Calculated properties

formula  case  method  remark  change in apparent activation energy relative to the clean surface, both measured from the gas phase [eV]
bond-breaking step H₂O₂* → OOH* + hydrogen adatom on molybdenum (110) with a preadsorbed CH₂CHCH₂ density of 2.7 nm⁻²  cell cross-section 1.12 nm^2  rev-vdW-DF2  this method missed its lab check on clean surfaces' barriers; only an estimate, as no saddle converged; a reactant or product has no intact minimum; the clean surface's value is doubtful  0.35
CH₃CH₂OH* → CH₃CH₂O* + H* on Ru(0001) with 1.9 chd per nm²  1.59 nm² cell, chd: 1,3-cyclohexadiene  rev-vdW-DF2  this method missed its lab check on clean surfaces' barriers; the clean surface's cell may differ in width  -0.01